Calculated properties

Calculations on Cl on O's site in amorphous In-Ga-Zn oxide (In:Ga:Zn = 4:2:3) with HISS (remark: a learned potential made the glass; not checked against measurements; some of the neutral vacancies are shallow in r2SCAN, and may ionise in a larger cell) yield a standard deviation over sites of the Fermi level, counted upwards from the conduction band minimum, at which the ion takes two electrons and parts into a neutral O vacancy and a distant ion (charge +1) of 0.13 eV.
Calculations on substitutional Cl at the O site in a-InGaZnO with In:Ga:Zn = 1:1:2 with r2SCAN (remark: a learned potential made the glass; not checked against measurements; the sites that gave a value needn't be typical) yield a standard deviation over sites of the Fermi level, counted upwards from the conduction band minimum, at which the ion takes two electrons and parts into a neutral O vacancy and a distant ion (charge +1) of 0.21 eV.
With HSE06, we obtain for substitutional F at the O site in a-InGaZnO with In:Ga:Zn = 2:3:1 (remark: a learned potential made the glass; not checked against measurements; some of the neutral vacancies are shallow in r2SCAN, and may ionise in a larger cell) a standard deviation over sites of the Fermi level, counted upwards from the conduction band minimum, at which the ion takes two electrons and parts into a neutral O vacancy and a distant ion (charge +1) of 0.28 eV.
With HSE06, we obtain for substitutional F at the O site in a-InGaZnO with In:Ga:Zn = 2:1:2 (remark: a learned potential made the glass; not checked against measurements; some of the neutral vacancies are shallow in r2SCAN, and may ionise in a larger cell) a standard deviation over sites of the Fermi level, counted upwards from the conduction band minimum, at which the ion takes two electrons and parts into a neutral O vacancy and a distant ion (charge +1) of 0.22 eV.